compound	symmetry	case	functional	remark	result
TaAs	I41md	free-standing 1.17 nm thick (001) film, 8 atomic layers, unlike faces with the top one Ta-terminated, 300 K, current along the less conductive in-plane <100> axis	DFT (r2SCAN)	not checked against measurements; a lower magnetic state may have been missed; magnetic here, unlike the bulk, perhaps spuriously	ballistic-limit G/W (chemical potential shift Δμ = -0.2 eV) 4.98 G₀/nm; ballistic-limit G/W (chemical potential shift Δμ = -0.1 eV) 4.37 G₀/nm; ballistic-limit G/W (chemical potential shift Δμ = +0.1 eV) 3.22 G₀/nm; ballistic-limit G/W (chemical potential shift Δμ = +0.2 eV) 3.37 G₀/nm
gas-phase DEA channel MoBr(CO)₄ + e⁻ → MoBr(CO)₃⁻ + CO	-	-	r2SCAN-D4//ωB97X-D3(BJ)	not checked against measurements	Eth (thermochemical, 0 K) -2.33 eV
gaseous ZnBr2	-	name: zinc dibromide	ωB97M-V without VV10//ωB97X-D3(BJ)	not checked against measurements	rotationally averaged electronic polarisability in the static limit 10.1 Å3
gas-phase silylation Ta((CH3)3CN)(N(CH3)2)3 + SiH4 → Ta((CH3)3CN)(N(CH3)2)2(SiH3) + HN(CH3)2	-	-	r2SCAN-D4//ωB97X-D3(BJ)	not checked against measurements	H(TS) − H(separated reactants) at 298 K on the singlet (S = 0) surface 107.4 kJ mol⁻¹
amorphous indium gallium zinc oxide with an atomic ratio of In:Ga:Zn = 10:1:1	-	nearest metal to an H on metal at interstitial H (charge -1)	r2SCAN ΔSCF	not checked against measurements; a learned potential made the glass; without the cell's charged background, about 0.2 eV higher per unit of positive charge; some sites include a lasting rearrangement of the glass; most sites probably have a lower form	In 3d ⟨ΔEb⟩ over 14 In sites (zero at the mean In binding energy of the film without defects) -0.12 eV; In 3d CLS (min. of 14 In sites, site BE minus average In BE in the defect-free film) -0.57 eV; In 3d BE shift vs. the defect-free film's In mean (highest of 14 sites occupied by In) 0.20 eV; In 3d XPS binding energy shift from the indium average of the defect-free film, mean of the 4 sites coordinated to 4 O and 1 H 0.04 eV; In 3d XPS binding energy shift from the indium average of the defect-free film, mean of the 10 sites coordinated to 5 O and 1 H -0.19 eV
β-Ga₂O₃ (space group C2/m) doped with 9.5×10²⁰ cm⁻³ Al substituting for 2.5% of the Ga	-	periodic array of neutral dopants, site beside 6 O, at the undoped r2SCAN lattice, site symmetry m, no spin-orbit coupling	TASK on r2SCAN geometries	not checked against measurements; another form is close in energy, and other methods may prefer it	shift of the valence band maximum on doping, referenced to the host atomic cores 0.011 eV; spectral weight PKm(k) of the valence band edge state 99 %; fraction of the valence band edge state on aluminum 0.0 %; doping-induced conduction band edge shift (aligned at the host cores) 0.029 eV; Bloch spectral weight of the CB edge 100 %; projection of the CBM state onto Al 0.4 %
zinc blende AlN co-doped with 25% Ca and 12.5% V on the cation sites	-	stress-free, one quasi-random Al30Ca12V6N48 cell	DFT (LDA)	not checked against measurements	lattice parameter a 4.542 angstrom
wurtzite GaN with Be on 16.7% of the cation sites and Sn on 16.7% of the cation sites	-	stress-free, one quasi-random Ga32Be8Sn8N48 cell	r2SCAN+rVV10	this method missed its lab check	ε∞ (E ⊥ c) 5.75; out-of-plane optical dielectric constant (parallel to c) 5.96
the reaction TaCp(CO)4(g) + 3 Al(CH3)3(g) + 28/11 H2(g) → Al3Ta(s) + CpH(g) + 27/22 C2H4(g) + 4 CO(g) + 72/11 CH4(g)	-	-	ωB97M(2) with measured sublimation enthalpies and rev-vdW-DF2's formation energy of the solid	the same calculation in ωB97M-V missed its lab check	ΔH_298K for the reaction -0.75 eV
amorphous indium gallium zinc oxide with an atomic ratio of In:Ga:Zn = 3:2:1	-	O atom (bonded to 2 In and 1 Ga; 2.78 Å from the defect) at an O vacancy holding two H (charge +2; as one H on metal and a hydroxyl; the missing O was bonded to 2 In, 1 Ga and 1 Zn; nearest metals Ga at 1.9 Å, Zn at 2.4 Å, In at 2.7 Å, In at 3.0 Å and In at 3.7 Å)	DFT (r2SCAN)	not checked against measurements; a learned potential made the glass; without the cell's charged background, about 0.2 eV higher per unit of positive charge; with the core hole its sign may differ	O 1s BE shift (initial state only) vs. mean O BE of the defect-free film 0.34 eV; initial-state O 1s core-level shift (CLS) from the same atom's binding energy in the pristine structure 0.00 eV
amorphous Si3N4 with 4.3 NH2 and 4.3 NH per nm²	-	H2 adsorbed on a full inhibitor layer of acetylacetone (enol) (bound by Hacac + NH2* → C5H7O2* + NH3; 3.4 per nm²), 1.16 nm² cell	transition-state theory on optB88-vdW//r2SCAN+rVV10	r2SCAN+rVV10 missed its lab check on layers' densities and losses; one patch of a glass that a learned potential made; the slab has a lower form	Arrhenius desorption activation energy of the intact molecule at 250 °C 0.02 eV; log10 of the molecular desorption rate constant in s⁻¹ at 150 °C 12.6; log10 of the molecular desorption rate constant in s⁻¹ at 250 °C 12.6; log10 of the molecular desorption rate constant in s⁻¹ at 350 °C 12.6; log10 of the molecular desorption rate constant in s⁻¹ at 450 °C 12.6
the reaction CHNC* → CH* + CN* on Ni(111)	-	-	harmonic transition-state theory on rev-vdW-DF2	this method missed its lab check on barriers	log10(kf/s⁻¹) at 200 °C 9.3; log10(kf/s⁻¹) at 300 °C 10.0; log10(kf/s⁻¹) at 400 °C 10.5; log10 of the site-normalized backward rate constant in s⁻¹ at unit coverages, 300 °C 3.5
amorphous SiO₂ surface with an OH density of 4.1 nm⁻²	-	reaction [C2HN3]H* + RuO4 → [C2HN3]ORuO2(OH)* at a full inhibitor layer of 1,2,4-triazole (bound by triazole + OH* → C2H2N3* + H2O; 3.4 per nm²), less one molecule per cell,, 1.45 nm² cell	optB88-vdW//r2SCAN+rVV10	not checked against measurements; one patch of a glass that a learned potential made; the slab has a lower form	reaction energy from the separated reactants to the adsorbed products -1.59 eV
amorphous indium gallium zinc oxide with an atomic ratio of In:Ga:Zn = 3:1:2	-	O atom (bonded to 2 In and 1 Zn at 1.89 to 2.17 Å), defect-free, quenched sample 2	LAK on r2SCAN geometries	such values missed their lab check; a learned potential made the glass	¹⁷O quadrupolar coupling constant C_Q 4.40 MHz
amorphous indium gallium zinc oxide with an atomic ratio of In:Ga:Zn = 2:2:1	-	In atom (bonded to 6 O; 2.68 Å from the defect) at interstitial H (charge +1; as a hydroxyl; nearest metals In at 2.6 Å, Ga at 2.6 Å, In at 2.7 Å, Ga at 2.7 Å and Ga at 3.0 Å)	LAK on r2SCAN geometries	such values missed their lab check, which had only other elements; a learned potential made the glass; the sign means little, as η is near 1	¹¹⁵In quadrupole coupling C_Q (eQV_zz/h) -155 MHz
gas-phase reaction cyclo[CH(SiCl3)CHCHCHCH] → cyclo[C(SiCl3)CHCHCHCH] + H	-	-	RPBE//PBE0-D3(BJ)	not checked against measurements	ΔH_298K of reaction 313.7 kJ mol⁻¹
aqueous conversion of [Hg(NH3)2(H2O)3]²⁺ (trigonal bipyramidal, singlet) to [Hg(NH3)2(H2O)]²⁺ (T-shaped, singlet)	-	balanced by liquid water	LC-ωPBE-D3(BJ)/SMD//B3LYP-D4 with no outer waters	not checked against measurements	ΔG⦵ at 25 °C -12.2 kJ mol⁻¹
GaN	-	B_Ga-V_Ga complex, charge 0, spin 3/2, about C1 symmetry, nucleus: Ga with 4 N at 1.92 to 1.99 Å, 3.62 Å from the atom with the most spin	hybrid DFT (HSE06)	the isotropic part lacks core polarization	gallium-69 hyperfine parameter along the principal axis of weakest coupling -34.2 MHz; middle principal value of A(⁶⁹Ga) by magnitude -34.8 MHz; gallium-69 hyperfine parameter along the principal axis of strongest coupling -35.3 MHz
the gas-phase reaction WCl6 → WCl5 + Cl	-	-	CCSD(T)//PBE0-D3(BJ)	spin-orbit coupling is treated only roughly	ΔH_298K of reaction 196.2 kJ mol⁻¹
Os	P6₃/mmc, #194	interstitial O diffusion, at the highest saddle for diffusion in three dimensions, O next to 4 Os	DFT (r2SCAN)	-	lower O vibrational frequency ħω normal to the jump path in a rigid host lattice 82 meV; upper local-mode energy ħω_⊥ of oxygen transverse to the path (frozen host) 94 meV
Mo* on Mo(110) in the presence of 10.7 preadsorbed O* per nm²	-	1.12 nm² cell	r2SCAN+rVV10//rev-vdW-DF2	the same calculation in rev-vdW-DF2 missed its lab check on clean surfaces; the layer has a lower arrangement that the search missed	formation energy relative to Mo(s) 1.89 eV; change in E_ads with respect to the pristine surface (positive = less strongly bound) 0.71 eV
the gas-phase dissociative ionization e⁻ + Co(EtCp)2 → Co(EtCp) + EtCp⁺ + 2 e⁻	-	-	ωB97M-V//ωB97X-D3(BJ)	not checked against measurements; a ground state's spin is unsure	Eth (thermochemical, 0 K) 11.57 eV
oxygen vacancy in amorphous In₂O₃	-	180-atom sample no. 4	DD-PBE0	a learned potential made the glass; not checked against measurements; the highest saddle's energy is only estimated	minimax barrier for long-range diffusion starting at the lowest-energy site, charge state +2 1.17 eV
the reaction HCl* + O* → OH* + Cl* on Si-terminated IrSi(011) (axes b < a < c)	-	-	harmonic transition-state theory on RPBE//rev-vdW-DF2	-	log10 of the forward reaction rate per site in s⁻¹ at unit coverages and 200 °C 11.6; log10 of the forward reaction rate per site in s⁻¹ at unit coverages and 300 °C 11.9; log10 of the forward reaction rate per site in s⁻¹ at unit coverages and 400 °C 12.1; log10 of the site-normalized backward rate constant in s⁻¹ at unit coverages, 300 °C -8.7